[HSE06] trigonal Pd₃MoSi₅ (#156): mean density of states in a window of roughly ±0.2 eV centred on EF = 0.332 states/eV per atom
[HSE03] trigonal SnZr₂S₂Se₄ (#156): theoretical direct gap Eg,dir = 1.334 eV
[r2SCAN] rhombohedral Os₃MnHf₂ (#166), fixed Hf₂MnFe₃ cell: mean density of states in a window of roughly ±0.2 eV centred on EF = 0.808 states/eV per atom
[PBEsol] orthorhombic Pd₄NiIr (#38): maximum first-shell bond length around iridium = 2.743 Å